Calculated properties

compound, symmetry, system, method, result
BaPd3Ga2, P6/mmm, "neutral Ga vacancy, 36-atom cell", DFT (PBEsol), D(E) averaged from about 0.4 eV below to about 0.4 eV above E_F 0.320 states/eV per atom
tetragonal CoGeLaN, P4/nmm, "neutral V_Co, 32-atom cell", HSE06 hybrid DFT, D(E) averaged from about 0.4 eV below to about 0.4 eV above E_F 0.324 states/eV per atom
tetragonal AuCaGeZn2, I4mm, "neutral V_Au, 25-atom cell", r2SCAN meta-GGA, D(E) averaged from about 0.4 eV below to about 0.4 eV above E_F 0.326 states/eV per atom
Y6In2NO, Fm-3m, -, HSE06 hybrid DFT, D(E) averaged from about 0.4 eV below to about 0.4 eV above E_F 0.423 states/eV per atom
tetragonal MoPd6Zn, P4/mmm, "neutral V_Zn, 32-atom cell", r2SCAN meta-GGA, D(E) averaged from about 0.4 eV below to about 0.4 eV above E_F 0.649 states/eV per atom
rhombohedral Al9Co2Ni4, R3, -, BEEF-vdW, D(E) averaged from about 0.4 eV below to about 0.4 eV above E_F 0.459 states/eV per atom; formation energy referenced to the P-3m1 phases of Co2Al3 and Ni2Al3 -6.874 meV/atom
YScPt, P31m, "Hf substituting for Y, 1 in 9", optB88-vdW, D(E) averaged from about 0.4 eV below to about 0.4 eV above E_F 0.966 states/eV per atom
Ta3IrRh2, P4/mmm, "neutral Rh-on-Ta antisite (next to 8 Rh and 4 Ta), 24-atom cell", HSE12s, D(E) averaged from about 0.4 eV below to about 0.4 eV above E_F 0.625 states/eV per atom
tetragonal C4Hf4Nb, I4/m, -, DFT-LDA, D(E) averaged from about 0.4 eV below to about 0.4 eV above E_F 0.393 states/eV per atom
Ca5Ag, C2/m, -, HSE12s, D(E) averaged from about 0.4 eV below to about 0.4 eV above E_F 0.856 states/eV per atom
tetragonal BBaIr2P, I4mm, "neutral B_P, 25-atom cell", HSE06 hybrid DFT, D(E) averaged from about 0.4 eV below to about 0.4 eV above E_F 0.182 states/eV per atom
tetragonal CuIn3Sc12, P4/mmm, "Pb_In (site 1 of 2), 1 in 6", r2SCAN meta-GGA, D(E) averaged from about 0.4 eV below to about 0.4 eV above E_F 0.915 states/eV per atom; total spin moment per cell 12.47 μB; maximum atom-resolved spin moment 0.646 μB